First-principles data

Within PBEsol on HSE06 geometries, a Cr_Al center in AlN (charge -1, spin 2, about C3v symmetry, nucleus: Al with 4 N at 1.83 to 1.91 Å, 3.12 Å from the atom with the most spin, mean of 6 alike) is found to have a ²⁷Al quadrupolar coupling constant of -4.76 MHz and a net spin within the atom's Voronoi cell of 0.027 electrons.